compound  symmetry  system  functional  remark  result  experiment
SnSi2  P3m1, no. 156  neutral Si vacancy (VSi) (next to 1 Si and 3 Sn), 24 atoms/cell  PW91  -  calculated energy separation between the highest filled and lowest empty states 0.000 eV  -
Zr2Sn2Se5S3  -  sheet  LAK  -  EA 6.04 eV  -
In4AsN3  P-43m, no. 215  -  r²SCAN+rVV10  -  theoretical Vickers hardness (Hv, empirical model) 5.951 GPa; speed of sound (longitudinal, polycrystalline) 4.972 km/s; transverse sound velocity vt of the polycrystalline aggregate 2.451 km/s; Debye temperature from elastic constants 311.3 K  -
NiCu2  -  (010)-oriented slab, approximately 11 Å thick, with Fe on the outermost Cu sites  DFT (PBEsol)  doubtful  magnetization M 0.77 μ_B/atom  -
NiAs-type VP  P63/mmc  (10-10) surface, 5.3 Å film  DFT (PBEsol)  -  average nearest-neighbor distance ⟨dNN⟩ 2.339 Å; geometric slab thickness excluding atomic radii 4.627 Å; closest atom–atom distance 2.326 Å  -
monoclinic HfO2  P21/c, no. 14  -  revTPSS  doubtful: it includes the strain energy of another functional's geometry  formation energy -3.57 eV/atom  formation enthalpy -1144.7 kJ/mol, or -3.9547 eV/atom (monoclinic, 298 K)
otavite (CdCO3)  R-3c, no. 167  -  DFT (PBE)  -  static dielectric constant κ 10.2  -
ThAu  Cmcm, no. 63  Hf substituting for Th (HfTh), substitution level 1/12  DFT (r2SCAN)  -  ΔE_sub 0.68 eV  -